First-principles data

Mn2LaBaS5 (P4/mmm, No. 123), phosphorus at the sulfur position (P(S)) (site 2 of 2), 1/20 substitution
functional: r2SCAN
remark: not the ground state
substitution energy: 2.26 eV

Si3C (P-6m2, No. 187), phosphorus at the carbon position (P(C)), 1/8 substitution
functional: PBEsol
substitution energy: -1.75 eV

Mo13Ti3 (Amm2, No. 38), vanadium at the molybdenum position (site 6 of 7), 1/26 substitution
functional: r²SCAN+D3(BJ)-ATM
substitution energy: 0.01 eV

scandium oxide fluoride (P41212, No. 92), phosphorus at the oxygen position (P(O)), 1/16 substitution
functional: HSE06
substitution energy: 7.60 eV

Ag2TeSe4 (Pbam, No. 55), niobium at the tellurium position (Nb(Te)), 1/4 substitution
functional: HSE06
remark: doubtful: it includes the strain energy of another functional's geometry
substitution energy: -2.53 eV

W (Pm-3n), La substituting for W (14-fold site), 1 in 32
functional: r2SCAN
remark: doubtful
substitution energy: 5.00 eV

Ti4La3SrO12 (Pmm2, No. 25), nitrogen at the oxygen position (N(O)) (site 2 of 6), 1/24 substitution
functional: HSE06
substitution energy: 2.11 eV

CuAlSSe (Cc), As substituting for S, 1 in 10
functional: HSE06
remark: doubtful: it includes the strain energy of another functional's geometry
substitution energy: 2.48 eV